1. transition state of the gas-phase reaction CoCp(CO)2 + Si(OH)(OSiH3)3 → Co(OH)(CO)2 + Si(OSiH3)3(cyclo[CHCHCHCHCH]), triplet path; second reactant: a molecular model of a lone silanol; surface modeled: silica: ωB97X-D3(BJ) (remark: another of the model's groups binds in the highest saddle, which may lie too low) Nα − Nβ on the first reactant fragment 1.92
2. the reactant complex of the gas-phase ligand exchange WH2Br3 + AlH3 → WH3Br2 + AlH2Br, doublet: ωB97X-D3(BJ) Nα − Nβ on the first reactant fragment 0.97